With DFT-r2SCAN, we obtain for cubic strontium palladium silicide (SrPdSi) [P2_13, No. 198] a Sr-site Vzz of -1.50 ×10²¹ V/m², an asymmetry parameter η of the Sr EFG tensor of 0.00, a Sr quadrupolar coupling constant CQ (absolute value) of 11.1 MHz, a highest NQR transition frequency for Sr of 1.85 MHz, a Si-site Vzz of 3.11 ×10²¹ V/m² and an asymmetry parameter η of the Si EFG tensor of 0.00.

Calculations on Ca3CuSn3 [C2/m] with DFT-r2SCAN yield a Cu-site Vzz of 2.01 ×10²¹ V/m², an asymmetry parameter η of the Cu EFG tensor of 0.53, a Cu quadrupolar coupling constant CQ (absolute value) of 10.7 MHz and a highest NQR transition frequency for Cu of 5.59 MHz.

Calculations on trigonal Nd2O2Se [P-3m1, No. 164] with DFT-r2SCAN yield a compression modulus of 108 GPa.

With DFT-r2SCAN, we obtain for orthorhombic NaGe3P3 [Pmc2_1, No. 26] a ratio of bulk modulus to shear modulus of 1.62, a longitudinal wave velocity of 4.15 km s⁻¹, a vt of 2.41 km s⁻¹, a Debye sound velocity vD of 2.68 km s⁻¹, a ΘD of 281 K and a minimum lattice thermal conductivity κ_min of 0.62 W/m-K.

Calculations on tetragonal Zr2MoGa intermetallic [P4/mmm, No. 123] with DFT-r2SCAN yield a Zr–Ga nearest-neighbor distance of 2.90 angstrom and a Zr–Mo nearest-neighbor distance of 2.90 angstrom.

With DFT-r2SCAN, we obtain for tetragonal zirconium sulfide (ZrS) [I4_1md, No. 109] a band gap Eg neglecting spin-orbit coupling (r2SCAN) of 0.17 eV. In experiments on ZrS (NaCl type, Fm-3m), the band gap is 0 eV (a metal, no gap).

Calculations on tetragonal Rb2TeI2Br4 [I4/mmm, No. 139] with r²SCAN+rVV10 shifted to the HSE06 gap yield a calculated absorption threshold measured from the band-gap energy of 0.53 eV, a direct absorption onset at α = 10 μm⁻¹ of 2.56 eV, an absorption coefficient at 589 nm from direct transitions of 0.00 per μm and an ideal solar cell efficiency for a 0.5 μm thick absorber with direct absorption only of 10.0 %.

With DFT-r2SCAN, we obtain for Mn7Fe3 [P21] a Mn–Fe nearest-neighbor distance of 2.36 angstrom, a shortest Fe–Fe distance of 2.38 angstrom and a shortest Mn–Mn distance of 2.63 angstrom.

With DFT-r2SCAN, we obtain for tetragonal barium indium germanide (Ba2InGe2) [P4/mbm, No. 127] a Ba 5d PDOS at EF (states/eV/Ba atom) of 0.52, an In 5s PDOS at EF (states/eV/In atom) of 0.080, an In 5p PDOS at EF (states/eV/In atom) of 0.57, a Ge 4s PDOS at EF (states/eV/Ge atom) of 0.023 and a Ge 4p PDOS at EF (states/eV/Ge atom) of 0.46.

With DFT-r2SCAN, we obtain for rhombohedral cerium samarium nitride (CeSmN2) [R-3m, No. 166] a real part of the dielectric constant at a wavelength of 633 nm of 5.2 and an Im(ε) at 633 nm of 8.4.

Calculations on tetragonal lanthanum rhodium platinum phosphide (LaRhPtP2) [P4/nmm, No. 129] with DFT-r2SCAN yield a La-site Vzz of -0.29 ×10²¹ V/m², an asymmetry parameter η of the La EFG tensor of 0.00, a La quadrupolar coupling constant CQ (absolute value) of 1.44 MHz, a highest NQR transition frequency for La of 0.308 MHz, a Rh-site Vzz of -7.52 ×10²¹ V/m² and an asymmetry parameter η of the Rh EFG tensor of 0.00.

With DFT-r2SCAN, we obtain for rhombohedral radium rhenium fluoride (RaReF6) [R-3m, No. 166] an effective density of states in the valence band at 300 K of 3.4e+21 cm^-3 and an energy separation to the next valence band of the same spin of 0.00 eV.

Calculations on CaNiZn [P63/mmc] with DFT-r2SCAN yield a spectral width of the indefinite-permittivity range of 0.00 eV and a mean imaginary part of the interband dielectric function from 800 to 2500 nm of 18.

With DFT-r2SCAN, we obtain for tetragonal actinium gold oxide (Ac2AuO2) [I4/mmm, No. 139] a σ_abs/V for a small spherical nanoparticle in water at λ = 400–700 nm of 3.7 μm²/μm³ and a σ_abs/V for a small spherical nanoparticle in water at λ = 700–1350 nm of 24 μm²/μm³.

With DFT-r2SCAN, we obtain for monoclinic sodium lithium arsenide (Na2LiAs2) [C2/m, No. 12] a spectral width of the indefinite-permittivity range of 0.44 eV and a mean imaginary part of the interband dielectric function from 800 to 2500 nm of 3.5.

Calculations on Fe2NiZn [P4mm] with DFT-r2SCAN yield a V/N of 12 Å^3/atom.